Task: estimate the r²SCAN-L result for B2 CoFe in Pm-3m.
Answer: density of states within about 0.2 eV of the Fermi level 0.679 states/eV per atom, mean Fermi velocity 4.175 10⁵ m/s, spin polarisation near the Fermi level -56.74 % and largest spin moment on one atom 2.851 μB
As measured, it has an ordered moment of 3 μB (B2, for Fe, ordered alloy, approximate value, polarised neutron diffraction).

Q: What does MACE-MPA-0 (machine-learned potential) give for Ta2V3Ge in R-3m?
A: The elastic constant C44 is 97.64 GPa, the Poisson's ratio (Hill average) is 0.290, the longitudinal speed of sound in a polycrystal is 5.316 km/s, the transverse speed of sound in a polycrystal is 2.892 km/s and the elastic Debye temperature is 388.7 K.